DFT results

LAK gives NbNiP (Pnma) (r2SCAN structure, axes b < a < c) a resistivity–mean free path product for transport along a, constant-λ approximation of 42.6 ×10⁻¹⁶ Ω m², a ρ₀λ product along b (constant mean free path approximation) of 43.7 ×10⁻¹⁶ Ω m², a ρλ along the c axis at constant λ of 38.3 ×10⁻¹⁶ Ω m² and a product of bulk resistivity and electron mean free path ρ0λ (constant λ, conductivity averaged over directions) of 41.4 ×10⁻¹⁶ Ω m².
r²SCAN on r²SCAN+rVV10 geometries gives an N atom (in C6H14NSi; bonded to 2 C and Si; accepting an H bond from O) of the adsorbed product of the step O-H* + SiMe3(NC4H8) → O-SiMe2(NC4H8)* + CH4 on α-cristobalite SiO2(101) with 4.9 Q³ silanols/nm² (adsorbed at an areal density of 0.61/nm²) (remark: the product may have lower forms) an atoms-in-molecules (AIM) charge on N in the ground state of -1.48 e, a Q_Bader of N (final state, incl. core-hole charge) of -1.31 e and a ΔN_Bader of the adsorbate (core-hole state minus ground state, overestimates charge transfer) of 0.14.
r²SCAN with half a core hole gives an O atom (neighbours Ga at 1.90 Å (which has 5 O), Zn at 1.91 Å (4 O), Zn at 2.12 Å (5 O), In at 2.16 Å (6 O)) in amorphous phase of In-Ga-Zn-O with 3:1:1 cation stoichiometry (defect-free, melt-quenched sample 1, broadened by 1 eV, energy scale aligned to the experimental peak of ZnO) (remark: not checked against measurements; a learned potential made the glass) an O K-edge XANES peak height (absolute cross section, peak 1 of 2) of 1.41 Mb and an O K-edge XAS intensity at the top of peak 2 of 2 (as a cross section) of 0.83 Mb.
r²SCAN+rVV10 gives one Xe atom in carbon-bridged OSG (SiCOH) with bridging CH2:O = 1:3 (model Si32C16O48H32) (guest stationary in the most stable position of one cell, its centre 3.44 Å from the nearest atom of the empty glass, nearest guest–host pair Xe–H at 3.46 Å) (remark: the glass is a bond-switching model) a guest harm. vib. freq. (highest, glass fixed) of 40 cm^-1, a 2nd highest harmonic frequency of the guest (host atoms fixed) of 20 cm^-1 and a harmonic wavenumber ν̃ of the 3rd highest guest mode in a rigid glass matrix of 10 cm^-1.
ωB97M-V//ωB97X-D3(BJ) gives gaseous P(CF3) (name: (trifluoromethyl)phosphorus) a spin multiplicity of the lowest electronic state of 3.
r2SCAN meta-GGA predicts that substitutional Y on the Ti site in amorphous TiN (arithmetic mean over sites) (remark: a learned potential made the glass) has a Bader charge of Y of 1.84 e, an Y Bader volume of 12.9 Å³, an Y magnetic moment of 0.0 μ_B and a distance between Y and the closest atom of 2.22 Å.
r²SCAN-D4//ωB97X-D3(BJ) predicts that the electron-induced dipolar dissociation of gaseous H2NO into O⁻ and NH2⁺ (remark: not checked against measurements) has a thermochemical onset at 0 K of 13.51 eV.
B2GP-PLYP-D3(BJ)//ωB97X-D3(BJ) predicts that the gas-phase dissociative ionization e⁻ + Rh(MeCp)(C2H4) → Rh(C2H4)⁺ + MeCp + 2 e⁻ (remark: not checked against measurements) has a thermochemical onset at 0 K of 10.74 eV.